Simulation summary

r²SCAN on HSE06 geometries run on monoclinic HfO2 in P21/c, W on Hf's site next to interstitial H, charge +1, spin 1, about C1 symmetry, nucleus: O with 1 W at 2.12 Å and 3 Hf at 2.15 to 2.27 Å, 2.12 Å from the atom with the most spin finished: e²qQ/h for ¹⁷O = -1.88 MHz, local spin population from Voronoi analysis = 0.061 electrons
r²SCAN on HSE06 geometries run on HfZrO4 in Pc, Al on Hf's site next to Sc on Hf's site, polar orthorhombic phase, Hf and Zr in alternate (001) planes, charge -1, spin 1/2, about C1 symmetry, nucleus: O with 1 Al at 1.99 Å, 1 Hf at 2.05 Å and 1 Zr at 2.19 Å, 2.33 Å from the atom with the most spin (remark: this charge is never the stable one) finished: e²qQ/h for ¹⁷O = -2.45 MHz, local spin population from Voronoi analysis = 0.212 electrons
r²SCAN on HSE06 geometries run on theta-Al2O3 in C2/m, F on O's site next to interstitial H, charge +1, spin 1/2, on the O site with 3 Al at a mean 1.83 Å, about C1 symmetry, nucleus: O with 3 Al at 1.77 to 1.87 Å, 2.28 Å from the atom with the most spin (remark: this charge is never the stable one) finished: e²qQ/h for ¹⁷O = 3.14 MHz, local spin population from Voronoi analysis = 0.036 electrons